Simulation summary

Calculations on Pd [Fm-3m] with DFT (PBE) yield a density of states within about 0.2 eV of the Fermi level of 2.267 states/eV per atom and a mean Fermi velocity of 2.766 10⁵ m/s. With DFT (PBE), we obtain for Mn substituting for Zn in Cd2ZnS3 [P3m1] (1 in 4) a substitution energy of 0.45 eV. Calculations on a film, in (11-20) orientation, of PdAu (~8 Å thick) with HSEsol (remark: doubtful: this k-mesh is coarse for a metal) yield a work function of 5.32 eV. With DFT (PBE), we obtain for the (010) surface of ZrO2 [Pca21] (5.1 Å film) a mean distance to the nearest neighbour of 2.019 Å, a distance between the film's outermost nuclei of 4.264 Å and a shortest distance between two atoms of 1.966 Å. Calculations on a neutral F interstitial in Hf3NbO8 [Pmm2] (24-atom cell, from the pure elements) with SevenNet-l3i5 (machine-learned potential) yield a defect formation energy of -2.76 eV. Calculations on a neutral Ge interstitial in SiGe3O8 [C2] (24-atom cell, from the pure elements) with SevenNet-l3i5 (machine-learned potential) yield a defect formation energy of 1.22 eV. Calculations on a (100) slab of ordered Si2.5Ge1.5C [I-4m2] (7.1 Å thick) with PET-OMAD-S (machine-learned potential) yield a surface energy of 1.10 J/m². Calculations on the (11-20) surface of MgCdSTe [R3m] (8.6 Å film) with RPBE+D3 yield an electron affinity of 3.70 eV. With rev-vdW-DF2, we obtain for a two-dimensional (2D) nanosheet of CdI2-type platinum diselenide (2L) an ionization potential of 4.97 eV. With PBE+D3, we obtain for the (0001) surface of dhcp Al [P63/mmc] (6.9 Å film) a surface energy of 1.02 J/m². Experiment gives Al (Fm-3m) a mean surface energy of 1.14 J/m² (in ultra high vacuum or helium). Calculations on a (11-20) slab of MgZn2S2Se [P3m1] (7.8 Å thick) with DFT (PBEsol) yield a surface energy of 0.49 J/m². With DFT (PBEsol), we obtain for the (10-11) surface of LaCu2 [P6/mmm] (13.2 Å film) a surface energy of 1.06 J/m². With DFT (PBE), we obtain for the (001) surface of pyrite-type NiS2 [Pa-3] (5.5 Å film) a computed band gap of 0.00 eV. In experiments on bulk NiS2 (vaesite, Pa-3), the band gap is 0.27 eV (300 K, approximate value). Calculations on Nb5Ge3 [Fmmm] with DFT-LDA yield a density of states within about 0.4 eV of the Fermi level of 0.424 states/eV per atom. Calculations on ordered Sn0.5Ge0.25Si0.25O2 [I-4] with HSE06@PBE yield a computed widest gap near the Fermi level of 2.980 eV and a computed gap between filled and empty levels of 2.980 eV. With PBEsol+D3(BJ), we obtain for BeCdZnSe3 [P3m1] a computed smallest direct gap of 1.004 eV. Calculations on ScPb2NbO6 [Amm2] with r2SCAN meta-GGA yield a lattice constant a of 8.063 Å, a lattice constant b of 5.841 Å, a lattice constant c of 5.946 Å, a density of 7.688 g/cm³, a mean distance to the nearest neighbour of 2.033 Å and a mean distance from Nb to its 4 nearest neighbours of 1.908 Å. Calculations on the (10-10) surface of wurtzite GaN [P63mc] (8.4 Å film) with PET-MAD-S 1.6+D3(BJ) (machine-learned potential) yield a surface energy of 2.07 J/m². Calculations on YScSi2O7 [C2] with DFT (PBEsol) yield a computed band gap of 4.79 eV. Calculations on a two-dimensional (2D) nanosheet of ordered In0.5Ga0.5Se0.5Te0.5 [R3m] (number of layers: 1) with SCAN yield a computed smallest direct gap of 0.701 eV. Calculations on a two-dimensional (2D) nanosheet of In2GaSeS3 [P3m1] (number of layers: 1) with rev-vdW-DF2 (remark: doubtful) yield a work function of 4.68 eV. With rev-vdW-DF2, we obtain for W3Ge2Si4 [C2/m] a volume of 14.4 Å³ per atom. With revTPSS, we obtain for arsenic incorporated on the sulfur sublattice (site 2 of 2) in SnSSe [P3m1] (site fraction 1/8) (remark: doubtful: it includes the strain energy of another functional's geometry) a substitution energy of 1.77 eV. Calculations on the (11-20) surface of Cd2AsCl [P3m1] (4.5 Å film) with RPBE (remark: doubtful: it includes the strain energy of another functional's geometry) yield a surface energy of 0.11 J/m².